First-principles data

ZrNbSn₂Te₇Se in Pm / BEEF-vdW (remark: doubtful: it includes the strain energy of another functional's geometry) / mixing energy relative to ZrNbSn₂Te₈ and ZrNbSn₂Se₈ in the Pm structure -13.94 meV atom⁻¹